First-principles data

Q: What does PBEsol+DMFT give for FeNi2Au (R-3m)?
A: The largest lasting moment of a d shell in the paramagnet is 2.428 μB and the largest instantaneous moment of a d shell is 2.696 μB.

Q: What does GGA-PBEsol give for Rh2Al2Si (No. 164)?
A: The elastic constant C33 is 294.9 GPa, the elastic constant C44 is 89.74 GPa, the Poisson's ratio (Hill average) is 0.315, the longitudinal speed of sound in a polycrystal is 6.576 km/s, the transverse speed of sound in a polycrystal is 3.417 km/s and the elastic Debye temperature is 464.8 K.

Q: What does vdW-DF give for Nb2MoSe4Te2 (No. 156) (remark: doubtful: it includes the strain energy of another functional's geometry)?
A: The formation energy is -0.61 eV/atom.

Q: What does GW (G0W0@HSE06) give for LiAlSiGeO6 (No. 3) ((010)-plane biaxial strain: +0.5%)?
A: The calculated band gap is 7.98 eV.

Q: What does r²SCAN give for Y5O7 (No. 12)?
A: The formation energy is -3.68 eV/atom.

Q: What does GGA-PBEsol give for Al4Sb3Se (No. 65)?
A: The density of states within about 0.2 eV of the Fermi level is 0.403 states/eV per atom.

Q: What does HSE give for Hf4SnSe6Te4 (No. 156)?
A: The density of states within about 0.4 eV of the Fermi level is 0.084 states/eV per atom.

Task: estimate the GGA-PBEsol result for CsPO2 (No. 152).
Answer: static dielectric constant 8.7